Computed values

Task: estimate the ωB97M-V/SMD//B3LYP-D4 result for the aqueous reaction Si(OH)3-N(SiH3)2 + H3PO4 + H3O⁺ (Si–N cleavage, silicon nitride cluster model) (reactants plus 3 explicit H2O, preformed etchant complex conc. 1 M, associative mechanism) (remark: this method missed its lab check; the change with temperature is unreliable; ωB97M-V's Si-N barriers are far below those from measured etch rates).
Answer: Δ‡G at 80 °C (greatest increase from the reactants or any preceding local minimum) 61.2 kJ mol⁻¹, log10 of the Eyring rate constant per bond (s⁻¹) at 80 °C and 1 M preassociated etchant 3.8, Δ‡G at 160 °C (greatest increase from the reactants or any preceding local minimum) 77.7 kJ mol⁻¹ and log10 of the Eyring rate constant per bond (s⁻¹) at 160 °C and 1 M preassociated etchant 3.6

Task: estimate the ωB97M-V//ωB97X-D3(BJ) result for gaseous NbBr4 (name: niobium tetrabromide) (remark: not checked against measurements; unsure, as CCSD(T) disagrees).
Answer: vertical ionization energy 7.86 eV

Q: What does RPBE give for Mo_2 cluster on the clean TiC(100) surface (most stable cluster geometry obtained, surface reaction not included) (remark: the same calculation in r2SCAN+rVV10 missed its lab check)?
A: The binding energy per atom relative to isolated adatoms (positive = bound) is 0.45 eV, the detachment energy of one atom to an isolated adatom is 0.89 eV, the E_f/atom, referenced to the bulk metal is 2.05 eV and the E_b/n relative to isolated gas-phase atoms (positive = bound) is 3.60 eV.

Q: What does harmonic transition-state theory on optB88-vdW//rev-vdW-DF2 give for the elementary step *SiHCl → *SiH + *Cl on tetragonal-phase MoSi2(110) with mixed Mo/Si termination (remark: the same calculation in rev-vdW-DF2 missed its lab check on barriers)?
A: The decadic logarithm of the forward rate coefficient in s⁻¹ at 200 °C is 11.9, the decadic logarithm of the forward rate coefficient in s⁻¹ at 300 °C is 12.1, the decadic logarithm of the forward rate coefficient in s⁻¹ at 400 °C is 12.2 and the log10 of the site-normalized backward rate constant in s⁻¹ at unit coverages, 300 °C is 8.5.

Q: What does HSE06 on r²SCAN geometries give for an In atom (bonded to 5 O at 2.04 to 2.28 Å) in amorphous-phase In2O3 (quenched, defect-free, sample ID 2) (remark: such values missed their lab check, which had only other elements; a learned potential made the glass)?
A: The ¹¹⁵In NMR quadrupolar coupling parameter C_Q is -212 MHz.

Q: What does B3LYP-D4/C-PCM with 12 explicit outer waters give for aqueous [Ga(NH3)3(H2O)3]³⁺ (octahedral, singlet)?
A: The average Ga–N(NH₃) bond distance is 2.055 Å, the average gallium–water bond length is 2.051 Å, the number of hydrogen bonds accepted from the solute by outer-shell water molecules is 11 and the hydrogen-bond number N_HB (donor: outer waters, acceptor: solute) is 1.

Task: estimate the transition-state theory on r²SCAN+rVV10 (no better than guessing on published processes) result for the initial uptake of AsH3 with no inhibitor on bare Si(100), with buckled dimers (p(2×2)) versus amorphous Si3N4 with 4.3 NH2 and 4.3 NH per nm² (10 Pa precursor partial pressure) (remark: this method missed its lab check on sticking probabilities; first steps on ideal surfaces, not a film's selectivity; one patch of a glass that a learned potential made; the limits are for a further step that takes 1 s or no time; the slab has a lower form; this approach missed its lab check on selectivity).
Answer: lower limit of the log10 uptake rate ratio (bare Si/Si3N4) at 400 °C 9.1, lower limit of the log10 uptake rate ratio (bare Si/Si3N4) at 500 °C 7.4, lower limit of the log10 uptake rate ratio (bare Si/Si3N4) at 600 °C 5.1, log₁₀ of the bare Si to Si3N4 uptake-rate ratio at 400 °C (upper limit) 16.1, log₁₀ of the bare Si to Si3N4 uptake-rate ratio at 500 °C (upper limit) 15.1 and log₁₀ of the bare Si to Si3N4 uptake-rate ratio at 600 °C (upper limit) 15.3

Task: estimate the transition-state theory on r²SCAN+rVV10 result for a single O2 molecule interacting with a perfect freestanding hexagonal SiO2 bilayer (remark: not checked against measurements; rough, by a factor of ten or more; no tunnelling).
Answer: decadic logarithm of the sheet penetration rate (s⁻¹ per opening, from free gas at 1 bar, 25 °C) -0.5, per-pore permeation prefactor as log₁₀(A/s⁻¹), from the free gas at 25 °C and 1 bar 4.1, decadic logarithm of the sheet penetration rate (s⁻¹ per opening, from free gas at 1 bar, 400 °C) 2.6 and per-pore permeation prefactor as log₁₀(A/s⁻¹), from the free gas at 400 °C and 1 bar 4.6

Task: estimate the RPBE result for P at the coincidence interface of Rh(111) with Al-terminated α-Al2O3(0001) (one solute atom per 0.75 nm², matched at 3:1 surface cells, rotated by 30°, Al2O3 strained by -2.2% and -2.2%) (remark: not checked against measurements; an idealized interface, with no sites tried inside the Al2O3; the cell's two interfaces act on each other across the thin layer).
Answer: E_seg,min (from a bulk Rh substitutional site, negative if bound) -0.89 eV

Q: What does r²SCAN+rVV10 give for one Cr atom on a free-standing InSe monolayer missing one Se atom from its upper face (at the energy maximum along the penetration reaction coordinate)?
A: The ΔE_def(sheet) is 1.96 eV.

Q: What does ωB97M-V//r²SCAN+rVV10 give for Sn(NMe2)4 adsorbed on fluorinated wurtzite ZnO(10-10), with 11.9 F per nm² (coverage 0.75 per nm², intact) (remark: not checked against measurements; the surface is metastable, as it has a lower form; a bond of the surface opens)?
A: The E_ad (negative values indicate attraction to the surface) is -2.60 eV.

Q: What does scalar-relativistic PBE0 give for an isolated neutral Co–Se atom pair (lowest state identified, atoms colliding head-on, vs. initial relative kinetic energy) (remark: not checked against measurements)?
A: The internuclear separation at closest approach for E = 1000 eV is 0.563 Å and the internuclear separation at closest approach for E = 3000 eV is 0.3925 Å.

Q: What does ωB97X-D3(BJ) give for the gas-phase reaction HfCl4 + Si(OH)(NH2)3 → Hf(OSi(NH2)3)Cl3 + HCl (second reactant: a molecular model of a silanol on nitride; surface modeled: silicon nitride)?
A: The distance between the newly bonded H and Cl atoms in the second product is 1.28 Å and the Mayer bond order between the newly bonded H and Cl atoms in the second product is 0.99.

Task: estimate the r²SCAN result for Sb dopant at an Si lattice site, 1/2⟨110⟩{001} Lomer edge dislocation, in Si (Fd-3m, no. 227) (Burgers vector 1/2⟨110⟩, line along ⟨110⟩, glide plane (001), core structure: 5/7 ring, one defect per 15.4 Å of line) (remark: the crystal between the cell's cores is strongly sheared).
Answer: d_NN(Sb) at the dislocation core, q = +1 2.63 Å, Loewdin partial charge of the antimony atom at the dislocation core, for overall defect charge +1 0.26 e, separation between the most favourable binding site and the centre of the dislocation core in charge state +1 3.0 Å and Voronoi excess volume, before segregation, of its most favourable core site at charge +1 20.7 %

Q: What does PBEsol give for wurtzite ZnO with Al on 8.33% of the cation sites and compensating vacancies on 4.17% of the cation sites (stress-free, one quasi-random Zn42Al4O48 cell, single domain) (remark: not checked against measurements)?
A: The elastic tensor component C11 is 186 GPa, the elastic tensor component C12 is 108 GPa, the elastic tensor component C13 is 95 GPa, the elastic tensor component C33 is 194 GPa and the elastic tensor component C44 is 36 GPa.

Task: estimate the r²SCAN+rVV10 result for the reaction Mo(NtBu)2(NMe2)2 → Mo(NtBu)2(NMe2)* + NMe2* (Mo(NtBu)2(NMe2)2 = bis(tert-butylimido)bis(dimethylamido)molybdenum) at a full inhibitor layer of aniline (bound by aniline → C6H6N* + ½ H2; 2.0 per nm²) on W(110) (clean surface) (1.48 nm² of surface per supercell) (remark: not checked against measurements; an unconfirmed saddle).
Answer: E_TS relative to the separated reactants -0.04 eV, surface reaction barrier starting from the adsorbed state 1.12 eV and increase in TS energy caused by the inhibitor, relative to the uninhibited surface, each at its best site 5.40 eV